Calculated properties

Zr2TaS6 (zirconium tantalum sulfide), sheet by DFT (PBEsol) (remark: doubtful) => density of states within about 0.4 eV of the Fermi level 0.377 states/eV per atom
intermetallic BaPdZn2 [R3m], Hg_Zn (site 2 of 2), 1 in 16 by AM05 => density of states within about 0.4 eV of the Fermi level 0.540 states/eV per atom
TaP [I41md], Mo substituting for Ta, 1 in 18 by SOGGA => substitution energy 0.61 eV
Sr3Ga3Ge2TaO14 [P321], Pb substituting for Ga, 1 in 6 by BLYP => net spin moment of the cell 1 μB, largest spin moment on one atom 0.231 μB
ZrHf7C2N2 [C2] by MACE-MPA-0 (machine-learned potential) => volume 16.0 Å³ per atom
Ni2AuCu [I-4m2] by DFT (PBEsol) => lowest optical phonon at the zone centre (negative if imaginary) 134.2 cm⁻¹
intermetallic VIr2Zn [P4/mmm], (110) facet, 7.9 Å film by DFT (PBEsol) => surface energy 2.72 J/m²
Ir2InO6 [P-31m], neutral O vacancy, 27-atom cell by r2SCAN meta-GGA (remark: doubtful) => density of states within about 0.4 eV of the Fermi level 0.445 states/eV per atom, net spin moment of the cell 4.657 μB, largest spin moment on one atom 0.521 μB
In2KClBr2 [I4/mmm], neutral V_Br, 30-atom cell, from the pure elements by r²SCAN+rVV10 (remark: doubtful: it includes the strain energy of another functional's geometry) => defect formation energy 3.19 eV
V5Pd [C2/m] by SevenNet-l3i5 (machine-learned potential) => lowest optical phonon at the zone centre (negative if imaginary) 73.89 cm⁻¹
PbBiO2F [P21/m], neutral F vacancy, 30-atom cell by DFT-LDA (remark: doubtful) => net spin moment of the cell 0.215 μB, largest spin moment on one atom 0.014 μB
intermetallic Sr5Ga9 [R-3m] by r2SCAN meta-GGA => lattice constant a 5.781 Å, lattice constant c 34.60 Å
intermetallic TiNbCo8Al2 [P3m1] by r2SCAN meta-GGA (remark: doubtful) => lattice constant a 4.723 Å, lattice constant c 7.647 Å
V2MoS6 (vanadium molybdenum sulfide) [C2/m], sheet, 2 layers by rVV10 => work function 5.83 eV
Pt2TaSSe5 [P3m1], neutral V_Se (site 5 of 5), 36-atom cell, from the pure elements by PET-OMAD-S (machine-learned potential) (remark: doubtful: it includes the strain energy of another functional's geometry) => defect formation energy 1.82 eV
intermetallic BaCuSn2 [Cmcm], (001) facet, 6.9 Å film by MS-PBEl => work function 3.49 eV
intermetallic Mg2La [P6_3/mmc], Cd_Mg (site 1 of 2), 1 in 24 by DFT (PBEsol) => substitution energy -0.49 eV
Y5ScAl4 [P4/mmm], (110) surface, 7.5 Å film by HSE12 => calculated band gap 0.00 eV
ZrTiI4 (zirconium titanium iodide) [Cm] by HSE06+D3 => calculated band gap 0.47 eV
Hf2NbAg [P4/mmm], (110) surface, 4.8 Å film by HSE06 hybrid DFT (remark: doubtful: it includes the strain energy of another functional's geometry) => surface energy 1.87 J/m²
intermetallic PtPd3In4 [R-3m], neutral V_Pd (8-fold site), 32-atom cell by r²SCAN+SOC => density of states within about 0.4 eV of the Fermi level 0.357 states/eV per atom
MgRuCoSi [F-43m], (110) surface, 10.3 Å film by r2SCAN meta-GGA => mean distance to the nearest neighbour 2.445 Å, distance between the film's outermost nuclei 9.228 Å, shortest distance between two atoms 2.372 Å
ScIr2Ga7 [Fmmm] by vdW-DF2 => density of states within about 0.4 eV of the Fermi level 0.426 states/eV per atom
VSnGe [P3212] by DFT-LDA => density of states within about 0.4 eV of the Fermi level 0.668 states/eV per atom, largest spin moment on one atom 0.000 μB